Calculated properties

## single-layer SnSe with the SnS-type structure, under +1% biaxial strain, relaxed from a polar initial structure
DFT-PBEsol results
remark: not checked against measurements
in-plane 2D stress along armchair (negative if compressive): 0.56 N/m
2D membrane stress in the zigzag (ZZ) direction (+ tensile, − compressive): 0.72 N/m

## single-layer GeSe with the SnS-type structure, under -1% biaxial strain, relaxed from a polar initial structure
DFT-r2SCAN results
remark: not checked against measurements
in-plane 2D stress along armchair (negative if compressive): -0.35 N/m
2D membrane stress in the zigzag (ZZ) direction (+ tensile, − compressive): -0.69 N/m